Simulation summary

Crystal & Case & Functional & Remark & Work function Φ [eV] \\
\hline
Zr₂Pt₂S₄Te₃Se & two-dimensional structure & DFT (PBE) & - & 4.59 \\
PbTl₂GeTe₂ & two-dimensional structure, uniaxial ε = -1.2% along the shortest lattice translation & DFT (PBE) & - & 5.11 \\
WReS₄ & two-dimensional structure & DFT (PBE) & - & 4.32 \\
ScVTe₁₀ & two-dimensional structure, -0.8% in-plane biaxial strain & DFT (PBE) & doubtful & 4.73 \\
Sn2HfTe4Se2 & sheet, on the lattice of Sn2GeTe4Se2 & DFT (r2SCAN) & - & 5.34 \\
HfMoS₄ & two-dimensional structure, with the lattice vectors of TiMoS₄ & DFT (PBE) & - & 6.18 \\
NaGaTe2 & sheet & PBE+SOC & doubtful & 5.33 \\
hafnium(IV) telluride & two-dimensional structure & DFT-LDA & - & 4.97 \\
CdCuBr₄ & two-dimensional structure & DFT (PBE) & - & 6.43 \\
SnCdSeTe & sheet, on the lattice of SnGeSeTe & DFT (PBEsol) & doubtful & 3.91 \\
cobalt ditelluride & two-dimensional structure, +2% in-plane biaxial strain & MS2 & - & 5.29 \\
NbSnSe₂Te₂ & two-dimensional structure, +4.8% in-plane biaxial strain & DFT-LDA & doubtful & 5.43 \\